First-principles data

Pd₂AgZn (space group P4/mmm, no. 123)
functional: DFT-LDA
density of states within about 0.4 eV of the Fermi level: 0.258 states/eV per atom